SevenNet-l3i5 (machine-learned potential) gives ordered Zr0.5Ti0.5VN2 in Pmmm a bulk modulus of 218 GPa.

r²SCAN+D3(BJ) predicts that Al2ZnO4 spinel (-0.75% uniaxial strain along [111]) has a lowest optical phonon at the zone centre (negative if imaginary) of 195.5 cm⁻¹, a mean electronic relative permittivity of 3.211, a long-wavelength refractive index (mean over directions) of 1.792 and a birefringence (extraordinary less ordinary index) of -0.005. Measurements on unstrained Al2ZnO4 (gahnite, Fd-3m) find a refractive index of 1.79 (at 589 nm, natural mineral).

PET-OMAD-S (machine-learned potential) gives InYGe2O7 in C2 (+1% biaxial strain in the (001) plane) an energy relative to the unstrained cell of 1.386 meV/atom and a mean in-plane stress, positive in tension of 1.666 GPa.

DFT-PBEsol predicts that InCdLi2 in F-43m (on the lattice of Li2IrIn) has a density of states within about 0.2 eV of the Fermi level of 0.212 states/eV per atom, a mean Fermi velocity of 12.08 10⁵ m/s, a Drude plasma energy (mean over directions) of 7.421 eV and a resistivity times mean free path, ρλ (mean over directions) of 11.03 10⁻¹⁶ Ω m².